Computed values

crystal & space group & system & measured & method & remark & result \\
\hline
Mo₆As₅P & #189 & - & - & PBEsol & without LO-TO splitting & highest optical phonon frequency at Γ 375 cm⁻¹ \\
SnCGe₂ & #115 & - & - & r2SCAN & doubtful: it includes the strain energy of another functional's geometry & ΔH_f 0.75 eV per atom \\
Cu₃SbTe₂S₂ & #35 & - & - & r²SCAN+D4 & - & ΔH_f -0.17 eV per atom \\
SnCdPb₂Se₄ & #160 & - & - & r2SCAN & - & atomic volume 27.2 A^3/atom \\
IrLaCa & #107 & - & - & rSCAN & doubtful & electronic DOS in a window of about ±0.2 eV centered on the Fermi energy 0.631 states/eV per atom; average Fermi velocity 2.404 10⁵ m/s \\
ZnCu₂Cl₄ & #111 & - & - & LDA & - & m_e* 0.31 m₀ \\
InAlZr₂ & #47 & - & - & PBEsol & - & electronic DOS in a window of about ±0.2 eV centered on the Fermi energy 0.733 states/eV per atom; average Fermi velocity 3.998 10⁵ m/s; isotropic shear modulus μ (Hill approximation) 52.84 GPa; polycrystalline Young's modulus (Hill) 136.2 GPa; intraband plasma frequency ω_p (isotropic average) 4.830 eV; ρ_0λ averaged over transport directions 11.08 10⁻¹⁶ Ω m² \\
calcite CaCO₃ & #167 & - & - & MS0 & - & calculated E_g 5.86 eV \\
Al3P2As & Imm2 & - & - & PET-MAD-S 1.6 (machine-learned potential) & - & ΔH_f -0.69 eV per atom \\
MnCoSe2 & P-4m2 & - & - & HSE06 & doubtful: it includes the strain energy of another functional's geometry & ΔH_f -0.59 eV per atom \\
Cd₅Mg₂STe₆ & #160 & +1.2% isotropic strain within the (0001) plane & - & GW (G0W0@r²SCAN) & - & calculated lowest direct bandgap 1.428 eV \\
ZnK₃F₆ & #2 & -1.5% isotropic strain within the (001) plane & - & PBEsol & without LO-TO splitting & highest optical phonon frequency at Γ 442 cm⁻¹ \\
Ru₃Nb₂La & #123 & +1.6% isotropic strain within the (100) plane & - & r²SCAN+SOC & - & atomic volume 18.4 A^3/atom \\
SnHgCu₂Te₄ & #121 & +2.25% isotropic strain within the (001) plane & - & r2SCAN & without LO-TO splitting & highest optical phonon frequency at Γ 182 cm⁻¹ \\
Sr₂SCl₂ & #166 & - & - & r²SCAN+D3(BJ) & - & ΔH_f -2.70 eV per atom \\
NbTiCN & #166 & - & - & r2SCAN & - & room-temperature resistivity 30.8 micro-ohm cm \\
HfSnS₂Se₂ & #156 & - & - & r²SCAN+rVV10 & - & ΔH_f -1.11 eV per atom \\
SrBa₅Te₂Se₄ & #12 & - & - & LDA & doubtful & m_e* 0.39 m₀ \\
Cu₂AgTi & #139 & at the lattice parameters of TiRhCu₂ & - & HISS+SOC & - & electronic DOS in a window of about ±0.2 eV centered on the Fermi energy 0.241 states/eV per atom; average Fermi velocity 6.467 10⁵ m/s \\
CaSi₃Ge & #42 & - & - & r2SCAN & doubtful: it relaxed to a cell whose proportions differ from the given one's by over 8% & ΔH_f -0.01 eV per atom \\
CoFCl & #11 & - & - & rVV10 & - & magnetization M 1.00 μB/atom \\
Hf₅CN₄ & #87 & at a pressure of 6 GPa & - & r2SCAN & - & atomic volume 11.5 A^3/atom \\
InNiPdZn & #216 & - & - & HSE06 & - & calculated E_g 0.00 eV \\
Bi₂SnPd & #65 & at the lattice parameters of PdSnSb₂ & - & PBEsol & - & electronic DOS in a window of about ±0.2 eV centered on the Fermi energy 0.528 states/eV per atom \\
wurtzite CdS & #186 & +2% strain applied along the [0001] axis & unstrained CdS (greenockite, P63mc): band gap 2.4 eV & LC-ωPBE & - & calculated E_g 6.98 eV \\
AgCu & Pmma & - & - & EAM (force field) & - & compression modulus 114 GPa \\
SnInAuPd₂ & #156 & - & - & PBEsol & - & minimum optical phonon frequency ω_min at the Γ point (imaginary modes negative) 62.95 cm⁻¹; phonon resistivity ρ_ph perpendicular to c at T = 300 K 13.61 micro-ohm cm; phonon-limited electrical resistivity ρ_c at 300 K 30.57 micro-ohm cm; EPC constant λ 0.506; electron MFP at 300 K 7.367 nm \\
Cd₂Mg₄Te₅Se & #1 & - & - & PBEsol & - & ΔH_f -0.72 eV per atom \\
Cu₂AuNi & #160 & - & - & r2SCAN & - & lattice constant a 2.687 Å; lattice parameter c 25.03 Å; mass density 12.19 g/cm3; nearest-neighbor distance averaged over all atoms 2.529 Å \\
Nb₂SrCa₃O₉ & #164 & - & - & SevenNet-0+D3(BJ) (machine-learned potential) & - & minimum optical phonon frequency ω_min at the Γ point (imaginary modes negative) -231.8 cm⁻¹ \\
Zr₂N & #164 & - & - & PBEsol & without LO-TO splitting & highest optical phonon frequency at Γ 509 cm⁻¹ \\
Ti₆SeO₅ & #189 & (101̄0) in-plane biaxial strain of +2%, no out-of-plane cell relaxation & - & PBEsol & - & strain energy 13.41 meV/atom; mean in-plane stress (negative in compression) 9.648 GPa \\